Computed values

| formula | space group | case | method | remark | result |
|---|---|---|---|---|---|
| rhombohedral Ag$_3$Se$_4$Cl | No. 160 | - | r2SCAN, on the structure from HSEsol, of the electrons alone, at long wavelengths | - | n$_{r2SCAN}$ 2.646; Δn (r2SCAN) 0.453 |
| orthorhombic CsErSiS$_4$ | No. 19 | - | HSEsol | 4f moments left out | net magnetization 0.00 μ_B/atom |
| monoclinic Sc$_6$Se$_5$ | No. 12 | - | r2SCAN meta-GGA | - | r2SCAN plasma frequency 2.28 eV; line resistivity at 8 nm linewidth and 300 K (square cross-section, r2SCAN) 142.2 uOhm cm; ρ$_{ph}$(77 K) from Ziman's formula with r2SCAN 19.61 uOhm cm; electron transport lifetime τ$_{tr}$ at 300 K (Drude model, r2SCAN) 8.2 fs; temperature coefficient of the phonon-limited resistivity at 300 K in r2SCAN 0.358 % per K; maximum-to-minimum directional resistivity ratio 1.15 |
| orthorhombic HoPt$_4$ | No. 74 | - | r2SCAN meta-GGA | - | ρ 18.51 g/cm3; E$_{compound}$ − E$_{competing}$ phases 24 meV per atom; N(E$_F$) 0.64 per eV per atom |
| tetragonal Sr$_3$AlO$_4$F | No. 140 | - | HSE06 hybrid DFT | - | theoretical bandgap 5.91 eV |
| MgZnTeSe | R3m | - | strained cells' levels (r2SCAN, without spin-orbit coupling) | - | DP constant for holes 2.8 eV |
| orthorhombic Cu$_4$Au$_3$Al | No. 71 | - | r2SCAN meta-GGA | - | ⟨ε$_2$^inter⟩ (λ = 800–2500 nm) 54.6; mean absorption cross section per unit volume of a small sphere in water at wavelengths from 700 to 1350 nm 1.5 μm² per μm³; mean absorption cross section per unit volume of a small sphere in water at wavelengths from 400 to 700 nm 25.4 μm² per μm³ |
| cubic Sc$_3$SnB | No. 221 | - | r2SCAN meta-GGA | - | ρ 4.37 g/cm3; E$_{compound}$ − E$_{competing}$ phases -12 meV per atom; cohesive energy of the solid 4.98 eV per atom; N(E$_F$) 0.24 per eV per atom |
| monoclinic Gd$_2$SiO$_5$(20$\bar{1}$) | No. 15 | - | r2SCAN meta-GGA | - | γ$_{surf}$ 1.01 J/m2 |
| MgSb2Te4 | R-3m | (0001) surface | r2SCAN+rVV10 | - | ionization potential 4.97 eV |
| V$_4$AlC$_3$ MAX phase | No. 194 | - | r2SCAN, from the Fermi surface | - | ⟨ω$_p$⟩ 2.52 eV |
| tetragonal BeSnSb$_2$ | No. 122 | - | HSE06+D3 | - | theoretical E$_g$^dir 0.70 eV; ρ 5.81 g/cm3; E$_{compound}$ − E$_{competing}$ phases 18 meV per atom |
| rhombohedral Sr$_6$ScAl(BO$_3$)$_6$ | No. 148 | - | r2SCAN, from the elastic constants | - | v$_L$ (polycrystal) 6.42 km s⁻¹; v$_t$ (polycrystal) 3.62 km s⁻¹; Debye temperature θ$_D$ calculated from elastic constants 524 K |
| BiIn2S4 | Imma | - | r2SCAN+rVV10 | - | cell volume per atom 25.6 Å³ per atom |
| Zr4Zn2O | C2/m | - | r2SCAN meta-GGA | - | second-largest principal plasma energy ħω_p as a fraction of the largest 0.58; α$_{sol}$ (flat surface) 46 %; visible light transmittance of a film 200 nm thick 0.00 %; localized surface plasmon resonance quality factor −ε$_1$/ε$_2$ at 555 nm 0.00; reflectance (555 nm) 52 %; difference in reflectivity between polarization directions at a wavelength of 555 nm 4 points |
| rhombohedral Lu$_5$Se$_4$ | No. 166 | - | r2SCAN meta-GGA | - | RMS Fermi velocity v$_F$,rms 4.29 10⁵ m/s; a-axis plasma frequency 3.23 eV; plasma energy along the b direction 3.23 eV; plasma frequency along the c axis 2.76 eV |